DFT results

Al3CuSc2YGe2 (Amm2)
functional: r²SCAN
field gradient Vzz (Cu): -1.69 ×10²¹ V/m²
field gradient's asymmetry (Cu): 0.32
quadrupole coupling size (Cu): 8.97 MHz
highest NQR line (Cu): 4.56 MHz
field gradient Vzz (Ge): -7.91 ×10²¹ V/m²
field gradient's asymmetry (Ge): 0.29

PaRb3O4 (Cmmm)
functional: r²SCAN
field gradient Vzz (Pa): 51.8 ×10²¹ V/m²
field gradient's asymmetry (Pa): 0.25